Rh2Zn2H in Cmce, no. 64 by DFT (r2SCAN) → shear modulus of elasticity 72 GPa, Young's modulus E 190 GPa
Cr8GaGe3C4 in P-6m2, no. 187 by DFT (r2SCAN) → shear modulus of elasticity 84 GPa, Young's modulus E 213 GPa
Li9Al13Cr6O30 in P2/m by r²SCAN+U → shear modulus of elasticity 78 GPa, Young's modulus E 202 GPa
AgInS2 in Pnma by DFT (r2SCAN) → shear modulus of elasticity 24 GPa, Young's modulus E 65 GPa